According to PBEsol ΔSCF on r²SCAN+rVV10 geometries, a surface Cu atom (bonded to 9 Cu, and to Cl and Mo of the adsorbate; level with the adsorbate-free surface's top heavy atom; one of 2 alike) beside reacted MoOCl4 (split into Cl3MoO (on Cu) and Cl (on Cu)) on pristine copper (111) substrate (coverage 1.14 per nm²) (remark: its lab check passed, but had no case like this; other products may be lower) has a core-level Cu 2p3/2 binding energy (from the Fermi level, calibrated to one measured line) of 932.61 eV and a core-level Cu 2p3/2 binding-energy shift (relative to the substrate's own line) of -0.20 eV.